DFT results

Within revPBE, a 2D form of MoWTe4 in Pmn21, orthorhombic (N = 3 layers) is found to have a mean density of states in a window of roughly ±0.2 eV centred on E_F of 0.239 states/eV per atom.

a TlCuSe2(110) slab in I-42d, tetragonal (film thickness 8.3 Å) was studied in revPBE (remark: doubtful: it includes the strain energy of another functional's geometry), where its γ_surf equals 0.16 J/m2.